Computed values

Compound & Space group & Functional & Remark & ΔH$_f$ [eV atom⁻¹] \\
\hline
orthorhombic CsAuHgSe$_2$ & Cmme & DFT-PBEsol & - & -0.5 \\
rhombohedral CsPtF$_6$ & R$\bar{3}$m & DFT-r2SCAN & - & -1.9 \\
trigonal ordered Ba$_{0.5}$Sr$_{0.5}$RhO$_3$ & P3m1 & SevenNet-l3i5 (machine-learned potential) & - & -1.6 \\
rhombohedral Ag$_3$Cu$_2$NiBi$_2$ & R3m & DFT-r2SCAN & - & 0.3 \\
tetragonal Cd$_2$PbSiAs$_4$ & I$\bar{4}$2m & DFT-r2SCAN & - & -0.1 \\
trigonal Co$_2$AsO$_6$ & P$\bar{3}$1m & r2SCAN-L & doubtful: it includes the strain energy of another functional's geometry & -1.1 \\
tetragonal TiNbAs & P4/nmm & optB88-vdW & - & -0.5 \\
tetragonal Ba$_5$Sb$_2$OSe & P4/mmm & DFT-HSE06 & - & -1.8 \\
tetragonal Fe$_5$Si & P4/mmm & r2SCAN+rVV10 & - & -0.1 \\
hexagonal Na$_2$TaVS$_4$ & P$\bar{6}$2m & DFT-r2SCAN & - & -1.3 \\
trigonal CaPbTeO$_6$ & P312 & DFT-r2SCAN & - & -1.7 \\
Y3PSb2 & P-3m1 & AM05 & - & -1.3 \\